We ran DFT-r2SCAN on an O atom (bonded to 2 In and 1 Ga; to 3 In and 1 Ga without the defect; 2.99 Å from the defect) at an O vacancy holding one H (charge -1; as H on metal; the missing O was bonded to 2 In and 1 Ga; nearest metals In at 1.8 Å, Ga at 2.1 Å, In at 2.4 Å, In at 3.5 Å and Ga at 3.5 Å) in a-InGaZnO4 model prepared by cooling at 270 K/ps (remark: not checked against measurements; a learned potential made the glass; it may ionize in a larger cell; metals trap two of the electrons, and in HSE06 such forms are almost never as stable as charge +1; without the cell's charged background, about 0.2 eV higher per unit of positive charge; with the core hole its sign may differ) and found that its initial-state O 1s binding-energy shift (relative to its element's mean in the defect-free film) is -0.65 eV and its initial-state O 1s binding-energy shift (relative to the same atom without the defect) is -0.64 eV.

We ran DFT-r2SCAN on an O atom (bonded to 3 In and 1 Zn; 3.75 Å from the defect) at an O vacancy (charge 0; the missing O was bonded to 1 In and 3 Zn; nearest metals Zn at 1.7 Å, In at 1.9 Å, Zn at 2.1 Å, Zn at 2.4 Å and Zn at 3.2 Å) in amorphous In-Zn-O with In:Zn = 1:3 (remark: not checked against measurements; a learned potential made the glass; it may ionize in a larger cell; with the core hole its sign may differ) and found that its initial-state O 1s binding-energy shift (relative to its element's mean in the defect-free film) is 0.50 eV and its initial-state O 1s binding-energy shift (relative to the same atom without the defect) is -0.20 eV.

We ran DFT-r2SCAN on an O atom (bonded to 1 In and 3 Zn; to 2 In and 2 Zn without the defect; 3.89 Å from the defect) at interstitial H (charge +1; as a hydroxyl; nearest metals Zn at 2.4 Å, Zn at 2.4 Å, In at 2.6 Å, Zn at 2.8 Å and Zn at 2.9 Å) in amorphous In-Ga-Zn oxide (In:Ga:Zn = 3:1:1) (remark: not checked against measurements; a learned potential made the glass; without the cell's charged background, about 0.2 eV higher per unit of positive charge; with the core hole its sign may differ) and found that its initial-state O 1s binding-energy shift (relative to its element's mean in the defect-free film) is 0.27 eV and its initial-state O 1s binding-energy shift (relative to the same atom without the defect) is 0.38 eV.

We ran DFT-r2SCAN on an O atom (bonded to 3 In; 3.92 Å from the defect) at an O vacancy holding one H (charge +1; as H on metal; the missing O was bonded to 3 In; nearest metals In at 2.0 Å, In at 2.2 Å, In at 2.2 Å, Ga at 3.0 Å and Zn at 3.1 Å) in amorphous indium gallium zinc oxide with an atomic ratio of In:Ga:Zn = 4:2:3 (remark: not checked against measurements; a learned potential made the glass; without the cell's charged background, about 0.2 eV higher per unit of positive charge; with the core hole its sign may differ) and found that its initial-state O 1s binding-energy shift (relative to its element's mean in the defect-free film) is -0.20 eV and its initial-state O 1s binding-energy shift (relative to the same atom without the defect) is 0.05 eV.

When an O atom (bonded to 1 In, 1 Ga and 1 Zn; 3.91 Å from the defect) at an O vacancy holding one H (charge -1; as H on metal; the missing O was bonded to 1 In and 2 Ga; nearest metals In at 1.6 Å, Ga at 1.7 Å, Ga at 2.0 Å, Zn at 3.4 Å and In at 3.8 Å) in amorphous indium gallium zinc oxide with an atomic ratio of In:Ga:Zn = 1:2:1 is calculated with DFT-r2SCAN (remark: not checked against measurements; a learned potential made the glass; metals trap two of the electrons, and in HSE06 such forms are almost never as stable as charge +1; without the cell's charged background, about 0.2 eV higher per unit of positive charge; with the core hole its sign may differ), the initial-state O 1s binding-energy shift (relative to its element's mean in the defect-free film) is -0.20 eV and the initial-state O 1s binding-energy shift (relative to the same atom without the defect) is -0.13 eV.

We ran DFT-r2SCAN on an O atom (bonded to 2 In and 2 Ga; 3.63 Å from the defect) at an O vacancy holding two H (charge +2; as one H on metal and a hydroxyl; the missing O was bonded to 3 In and 1 Ga; nearest metals In at 2.1 Å, Ga at 2.1 Å, In at 2.4 Å, In at 2.6 Å and In at 3.3 Å) in amorphous In-Ga-O with In:Ga = 2:1 (remark: not checked against measurements; a learned potential made the glass; without the cell's charged background, about 0.2 eV higher per unit of positive charge; with the core hole its sign may differ) and found that its initial-state O 1s binding-energy shift (relative to its element's mean in the defect-free film) is 0.95 eV and its initial-state O 1s binding-energy shift (relative to the same atom without the defect) is 0.07 eV.

We ran PBEsol on HSE06 geometries on the model's only O atom bonded to two Hf in the amorphous HfO2 in a stack of amorphous HfO2 on amorphous In2O3 (remark: atoms' shifts narrowly missed their lab check; one small model of the interface; includes this model's interface dipole) and found that its initial-state O 1s binding-energy shift (relative to the mean line inside the amorphous In2O3) is -0.18 eV.

We ran DFT-r2SCAN on an O atom (bonded to 1 In and 2 Zn; 3.30 Å from the defect) at an O vacancy (charge 0; the missing O was bonded to 1 In, 2 Ga and 1 Zn; nearest metals Ga at 1.6 Å, Ga at 1.7 Å, Zn at 1.8 Å, In at 2.8 Å and Ga at 3.2 Å) in amorphous indium gallium zinc oxide with an atomic ratio of In:Ga:Zn = 1:3:6 (remark: not checked against measurements; a learned potential made the glass; with the core hole its sign may differ) and found that its initial-state O 1s binding-energy shift (relative to its element's mean in the defect-free film) is -0.39 eV and its initial-state O 1s binding-energy shift (relative to the same atom without the defect) is 0.05 eV.

We ran DFT-r2SCAN on an O atom (bonded to 2 In, 1 Ga and 1 Zn; 3.63 Å from the defect) at interstitial H (charge -1; as H on metal; nearest metals Zn at 1.9 Å, In at 1.9 Å, In at 2.1 Å, In at 3.2 Å and In at 3.3 Å) in amorphous indium gallium zinc oxide with an atomic ratio of In:Ga:Zn = 2:2:1 (remark: not checked against measurements; a learned potential made the glass; usually not the lowest form at this charge; without the cell's charged background, about 0.2 eV higher per unit of positive charge; with the core hole its sign may differ) and found that its initial-state O 1s binding-energy shift (relative to its element's mean in the defect-free film) is -0.32 eV and its initial-state O 1s binding-energy shift (relative to the same atom without the defect) is -0.04 eV.

We ran DFT-r2SCAN on an O atom (bonded to 4 Zn; 2.83 Å from the defect) at an O vacancy holding one H (charge +1; as H on metal; the missing O was bonded to 1 In and 3 Zn; nearest metals Zn at 1.9 Å, Zn at 2.0 Å, In at 2.4 Å, Zn at 2.8 Å and Zn at 3.1 Å) in amorphous In-Zn-O with In:Zn = 1:5 (remark: not checked against measurements; a learned potential made the glass; without the cell's charged background, about 0.2 eV higher per unit of positive charge; with the core hole its sign may differ) and found that its initial-state O 1s binding-energy shift (relative to its element's mean in the defect-free film) is -0.37 eV and its initial-state O 1s binding-energy shift (relative to the same atom without the defect) is 0.03 eV.

When an O atom (bonded to 2 In, 1 Ga and 1 Zn; 3.47 Å from the defect) at an O vacancy holding one H (charge -1; as H on metal; the missing O was bonded to 2 In, 1 Ga and 1 Zn; nearest metals Ga at 2.0 Å, In at 2.2 Å, In at 2.2 Å, Zn at 2.3 Å and In at 3.4 Å) in amorphous indium gallium zinc oxide with an atomic ratio of In:Ga:Zn = 5:1:3 is calculated with DFT-r2SCAN (remark: not checked against measurements; a learned potential made the glass; it may ionize in a larger cell; metals trap two of the electrons, and in HSE06 such forms are almost never as stable as charge +1; without the cell's charged background, about 0.2 eV higher per unit of positive charge; with the core hole its sign may differ), the initial-state O 1s binding-energy shift (relative to its element's mean in the defect-free film) is 0.23 eV and the initial-state O 1s binding-energy shift (relative to the same atom without the defect) is -0.41 eV.

We ran DFT-r2SCAN on an O atom (bonded to 3 In and 1 Zn; 3.69 Å from the defect) at an O vacancy holding one H (charge -1; as H on metal; the missing O was bonded to 1 In and 2 Ga; nearest metals Ga at 1.9 Å, In at 2.0 Å, Ga at 2.7 Å, Zn at 3.1 Å and Zn at 3.3 Å) in amorphous indium gallium zinc oxide with an atomic ratio of In:Ga:Zn = 2:1:1 (remark: not checked against measurements; a learned potential made the glass; it may ionize in a larger cell; metals trap two of the electrons, and in HSE06 such forms are almost never as stable as charge +1; without the cell's charged background, about 0.2 eV higher per unit of positive charge; with the core hole its sign may differ) and found that its initial-state O 1s binding-energy shift (relative to its element's mean in the defect-free film) is -0.32 eV and its initial-state O 1s binding-energy shift (relative to the same atom without the defect) is 0.03 eV.

We ran DFT-r2SCAN on an O atom (bonded to 2 In and 2 Zn; 3.28 Å from the defect) at interstitial H (charge +1; as a hydroxyl; nearest metals In at 2.6 Å, In at 2.7 Å, In at 2.7 Å, Zn at 2.9 Å and Ga at 3.0 Å) in amorphous In-Ga-Zn oxide (In:Ga:Zn = 3:1:2) (remark: not checked against measurements; a learned potential made the glass; the structure isn't a minimum in HSE06; without the cell's charged background, about 0.2 eV higher per unit of positive charge; with the core hole its sign may differ) and found that its initial-state O 1s binding-energy shift (relative to its element's mean in the defect-free film) is 0.31 eV and its initial-state O 1s binding-energy shift (relative to the same atom without the defect) is -0.05 eV.

When an O atom (bonded to 3 Ga; to 4 Ga without the defect; 3.39 Å from the defect) at interstitial H (charge +1; as a hydroxyl; nearest metals Ga at 2.4 Å, Ga at 2.4 Å, Ga at 2.7 Å, Ga at 2.7 Å and Ga at 2.7 Å) in amorphous-phase Ga2O3 is calculated with DFT-r2SCAN (remark: not checked against measurements; a learned potential made the glass; without the cell's charged background, about 0.2 eV higher per unit of positive charge; with the core hole its sign may differ), the initial-state O 1s binding-energy shift (relative to its element's mean in the defect-free film) is -0.44 eV and the initial-state O 1s binding-energy shift (relative to the same atom without the defect) is -0.04 eV.

When an O atom (bonded to 2 In and 2 Zn; 2.74 Å from the defect) at interstitial H (charge -1; as H on metal; nearest metals Zn at 1.6 Å, Zn at 1.7 Å, In at 2.9 Å, In at 3.1 Å and Zn at 3.3 Å) in amorphous indium gallium zinc oxide with an atomic ratio of In:Ga:Zn = 2:1:3 is calculated with DFT-r2SCAN (remark: not checked against measurements; a learned potential made the glass; usually not the lowest form at this charge; without the cell's charged background, about 0.2 eV higher per unit of positive charge; with the core hole its sign may differ), the initial-state O 1s binding-energy shift (relative to its element's mean in the defect-free film) is 0.37 eV and the initial-state O 1s binding-energy shift (relative to the same atom without the defect) is -0.21 eV.

We ran DFT-r2SCAN on an O atom (bonded to 3 In and 1 Ga; 3.33 Å from the defect) at an O vacancy (charge +2; the missing O was bonded to 2 In and 1 Zn; nearest metals In at 2.1 Å, In at 2.4 Å, Zn at 2.7 Å, Ga at 3.1 Å and Zn at 3.4 Å) in amorphous indium gallium zinc oxide with an atomic ratio of In:Ga:Zn = 2:1:2 (remark: not checked against measurements; a learned potential made the glass; without the cell's charged background, about 0.2 eV higher per unit of positive charge; with the core hole its sign may differ) and found that its initial-state O 1s binding-energy shift (relative to its element's mean in the defect-free film) is 0.30 eV and its initial-state O 1s binding-energy shift (relative to the same atom without the defect) is 0.17 eV.